DFT results

HSE gives tetragonal AlPdMg4 [I422] a density of states within about 0.2 eV of the Fermi energy of 0.281 states/eV per atom.

HSE predicts that tetragonal Mo3Nb2Hf [P4/mmm] has a density of states within about 0.2 eV of the Fermi energy of 0.903 states/eV per atom.

HSE gives HfIrCu [Cmcm] (-2.25% biaxial strain in the (010) plane) a density of states within about 0.2 eV of the Fermi energy of 0.424 states/eV per atom, a strain-induced change in total energy of 14.37 meV/atom and a mean in-plane stress σ_∥ (positive = tensile) of -6.495 GPa.

MS2 predicts that Sc2HfPd [P4/mmm] has a density of states within about 0.2 eV of the Fermi energy of 1.126 states/eV per atom and a mean magnitude of the group velocity on the Fermi surface of 2.971 10⁵ m/s.

rVV10 gives cubic Ti7Ge [Pm-3] a density of states within about 0.2 eV of the Fermi energy of 1.715 states/eV per atom.

LAK gives ZrRuCoSi2 [I-4m2] a density of states within about 0.2 eV of the Fermi energy of 0.423 states/eV per atom.

SCAN predicts that tetragonal AuCa2 [I4/mmm] (remark: doubtful) has a density of states within about 0.2 eV of the Fermi energy of 0.699 states/eV per atom and a mean magnitude of the group velocity on the Fermi surface of 5.170 10⁵ m/s.

DFT-LDA predicts that IrNiSb [P4/nmm] has a density of states within about 0.2 eV of the Fermi energy of 0.177 states/eV per atom.